DFT results

compound & symmetry & functional & V/N [Å³ per atom] \\
\hline
Sr4GaSi3 & Pmm2 & DFT (r2SCAN) & 28.6 \\